First-principles data

Calculations on LaMnSbO6 (P312) (-1% biaxial strain in the (0001) plane) with HSE06+BSE (remark: doubtful) yield a binding energy of the lowest zero-momentum exciton of 1.809 eV.
With LDA, we obtain for 2H-niobium(IV) sulfide a density of states within about 0.2 eV of the Fermi energy of 0.880 states/eV per atom and an energy difference ΔE with respect to the R3m phase of 5.40 meV/atom.
Calculations on LaCu7O12 (Im-3) with LDA yield a density of states within about 0.4 eV of the Fermi energy of 0.453 states/eV per atom.
Calculations on Hf2NbGe2 (P4/mbm) with HSE06 yield a density of states within about 0.2 eV of the Fermi energy of 0.339 states/eV per atom.
Calculations on Ru4CoNi3 (Imm2) (at 10 GPa) with BEEF-vdW yield a density of states within about 0.2 eV of the Fermi energy of 1.106 states/eV per atom, a spin polarization near the Fermi level of -5.03 % and a maximum site-projected spin moment of 0.984 μB.
With MACE-MPA-0 (machine-learned potential), we obtain for Al4N2AsBi (P3m1) (at 10 GPa) a mean atomic volume of 15.5 Å3/atom.
Calculations on Nb2Ag (P4/nmm) with HSE06 (remark: doubtful: it includes the strain energy of another functional's geometry) yield a formation energy per atom of 0.14 eV atom⁻¹.
Calculations on Ir3PtNi2 (P3m1) with SevenNet-l3i5 (machine-learned potential) (remark: without LO-TO splitting) yield a highest Γ-point phonon frequency of 271 cm⁻¹.
Calculations on iron trigallide (P42/mnm) (+0.75% uniaxial strain along [100]) with r2SCAN yield an average electron effective mass of 0.96 m_0.
With HSE12s, we obtain for TiSnPtSe6 (P3m1) (remark: doubtful) a theoretical bandgap energy of 0.37 eV.
With MS-PBEl, we obtain for Pd2S3 (R-3) a mean atomic volume of 18.8 Å3/atom.
Calculations on SrMg2Hg2 (I4/mmm) with MS-PBEl yield a density of states within about 0.2 eV of the Fermi energy of 0.538 states/eV per atom.
With LDA, we obtain for Cd2SeTe (P3m1) a Debye temperature derived from elastic moduli of 169.9 K.
With r2SCAN, we obtain for Sc2GeO4 (R-3m) (at 6 GPa) a harmonic mean of the directional hole effective masses of 2.252 m_0.
Calculations on Ba2SrY3Ag3Al3 (Imm2) (on the lattice of Ba2SrY3Ag3In3) with BLYP yield a density of states within about 0.4 eV of the Fermi energy of 0.772 states/eV per atom.
With r2SCAN, we obtain for MoWO6 (P4mm) (-2% biaxial strain in the (001) plane) a unit-cell parameter a of 5.191 Å, a D_calc of 5.618 g cm⁻³, a mean nearest-neighbor separation of 1.795 Å and a longest center-to-vertex distance in the Mo coordination polyhedron of 1.869 Å.
With PBEsol+SOC, we obtain for Co5CuAl4 (P4/mmm) (at 2.5 GPa) a density of states within about 0.2 eV of the Fermi energy of 0.691 states/eV per atom, a maximum site-projected spin moment of 0.408 μB and a maximum on-site orbital magnetic moment (absolute value) of 0.021 μB.
With LAK, we obtain for YbIrIn5 (P4/mmm) a density of states within about 0.2 eV of the Fermi energy of 0.351 states/eV per atom.
With r²SCAN-L, we obtain for Sr4MgZn3 (I4/mmm) (remark: doubtful: it includes the strain energy of another functional's geometry) a formation energy per atom of -0.13 eV atom⁻¹.
Calculations on WCrSi3C5 (P3m1) with PET-OMat-S (machine-learned potential) yield a formation energy per atom of 0.16 eV atom⁻¹.
Calculations on Ta2MnPt9 (P4/mmm) with AM05 yield a total magnetic moment per atom of 0.41 μB/atom.
Calculations on Rb3NbSeTe3 (R3m) with PET-OMat-S (machine-learned potential) yield a lowest ω_opt(Γ) (< 0 if imaginary) of 31.28 cm⁻¹.
Calculations on Cs2CdSbH (P21/m) with PBEsol yield a median of the optical transition energies of 3.141 eV.
Calculations on Ag2HgBr2I2 (P1) with PET-OMat-S (machine-learned potential) yield a lowest ω_opt(Γ) (< 0 if imaginary) of 25.88 cm⁻¹.
Calculations on Cu2ZnGeTe4 (Aem2) with PBEsol yield a theoretical bandgap energy of 0.00 eV.
Calculations on TaSiSe2 (P63/mmc) with HSE06 yield a bulk modulus K of 73 GPa.
Calculations on V3Si5C8 (P3m1) (on the lattice of Nb3Si5C8) with PBEsol yield a density of states within about 0.4 eV of the Fermi energy of 0.461 states/eV per atom and a maximum site-projected spin moment of 0.493 μB.
Calculations on InGa3Al3As7 (R3m) (on the lattice of InGa3Al3P7) with PBEsol yield a bulk modulus K of 109 GPa.
Calculations on Ta2Nb2MoP5 (P-6m2) (P-6m2 order with 20% unlike pairs) with r2SCAN yield a formation energy per atom of -0.97 eV atom⁻¹.
With HSE06, we obtain for ordered In0.25Al0.75As0.125P0.125Sb0.75 (Cm) a theoretical bandgap energy of 0.80 eV.
Calculations on PtPd3Ge2 (P-6m2) with PET-OMat-S (machine-learned potential) yield a bulk modulus K of 157 GPa.
With PET-OMAD-S (machine-learned potential), we obtain for Si2Ge3 (R3m) a mean atomic volume of 21.5 Å3/atom.